Simulation summary

We ran optB88-vdW on ScHfZnIn [P4mm] (remark: doubtful: it includes the strain energy of another functional's geometry) and found that its E<sub>f</sub> is -0.26 eV atom⁻¹.
We ran r2SCAN on Ba7Sr4Ca [P-3m1] and found that its E<sub>f</sub> is 0.02 eV atom⁻¹.
We ran PBEsol on Fe3RuAl12 [Amm2] and found that its E<sub>f</sub> is -0.37 eV atom⁻¹.
When TaV2W2Si10 [I4/mmm] is calculated with r²SCAN+SOC, the E<sub>f</sub> is -0.35 eV atom⁻¹.
When hafnium cobalt silicide (HfCoSi) [Pnma] is calculated with PBEsol, the E<sub>f</sub> is -0.93 eV atom⁻¹.
We ran PBEsol on LaCmCl<sub>6</sub> [P-6] and found that its E<sub>f</sub> is -2.37 eV atom⁻¹.
When Hf2SnN4 [Cmcm] is calculated with HSE06, the E<sub>f</sub> is -0.97 eV atom⁻¹.
When CdHgZnSe3 [Cm] is calculated with LDA (remark: doubtful: it includes the strain energy of another functional's geometry), the E<sub>f</sub> is -0.41 eV atom⁻¹.
We ran HSE06 on Cd<sub>4</sub>ZnS<sub>4</sub>Se [R3m] and found that its E<sub>f</sub> is -0.80 eV atom⁻¹.
We ran rev-vdW-DF2 on BiSbSeTe<sub>2</sub> [R-3m] and found that its E<sub>f</sub> is -0.25 eV atom⁻¹.
When Ti4MoC5 [R-3m] is calculated with SevenNet-0 (machine-learned potential), the E<sub>f</sub> is -0.78 eV atom⁻¹.
When Al<sub>4</sub>AsSb<sub>3</sub> [P3m1] is calculated with PBEsol, the E<sub>f</sub> is -0.17 eV atom⁻¹.
We ran LAK on Li<sub>8</sub>Rh<sub>4</sub>AlGa<sub>3</sub> intermetallic [P-43m] and found that its E<sub>f</sub> is -0.49 eV atom⁻¹.
When SrNiCu2Ga4 [R-3m] is calculated with BEEF-vdW (remark: doubtful: it includes the strain energy of another functional's geometry), the E<sub>f</sub> is -0.26 eV atom⁻¹.
We ran vdW-DF-C09 on MgZnGeO4 [Imma] and found that its E<sub>f</sub> is -2.11 eV atom⁻¹.
We ran r2SCAN on palladium iron telluride (PdFeTe<sub>2</sub>) [P-3m1] and found that its E<sub>f</sub> is -0.13 eV atom⁻¹.